{"formula": "PtMoSe2Te2", "sg": "P3m1", "xc": "DFT (r2SCAN)", "remark": "doubtful: it includes the strain energy of another functional's geometry", "formation energy [eV per atom]": -0.19}
{"formula": "ordered Cd₀.₅Zn₀.₅O", "sg": "P4̄m2, #115", "case": "(001) in-plane biaxial strain of +1.2%", "xc": "DFT (PBEsol)", "out-of-plane strain normal to (001) [%]": -1.918}
{"formula": "VHg₂MnF₁₀", "sg": "P2₁/c, #14", "xc": "PBE+U", "average volume per atom [Å3/atom]": 15.5}
{"formula": "HfWCN", "sg": "R3m, #160", "xc": "DFT (PBEsol)", "density [g/cm³]": 14.80, "average nearest-neighbour interatomic distance [angstrom]": 2.187, "lattice constant a [angstrom]": 3.138, "c lattice constant [angstrom]": 15.33, "average distance from the W site to its 6 nearest neighbors [angstrom]": 2.200}
{"formula": "Ni₃FeB₃", "sg": "Cc, #9", "case": "(001) in-plane biaxial strain of +1.6%", "xc": "SevenNet-l3i5 (machine-learned potential)", "average volume per atom [Å3/atom]": 8.7}
{"formula": "Zn2SSe", "sg": "R3m", "xc": "DFT (PBE)", "lattice constant a [angstrom]": 3.953, "c lattice constant [angstrom]": 19.39, "density [g/cm³]": 4.592, "average nearest-neighbour interatomic distance [angstrom]": 2.390}
{"formula": "Mo₂W", "sg": "P3̄m1, #164", "case": "(0001) in-plane biaxial strain of +1%", "xc": "PET-MAD-S 1.6 (machine-learned potential)", "remark": "without LO-TO splitting", "ω_max(Γ) [cm⁻¹]": 193}
{"formula": "h-BN", "case": "ε_[112̄0] = +0.8%, uniaxial", "xc": "SCAN", "theoretical electronic band gap [eV]": 3.97, "experimental value": "unstrained BN (h-BN, P63/mmc): band gap 5.9 eV (approximate)"}